{"compound": "orthorhombic Ca₂ThTeS₃", "space_group": "Amm2", "method": "SevenNet-0 (machine-learned potential)", "mean atomic volume [Å^3/atom]": 29.1}
{"compound": "tetragonal KAg₂PTe₄", "space_group": "I4̄2m", "method": "CAM-B3LYP+SOC", "mean atomic volume [Å^3/atom]": 34.3}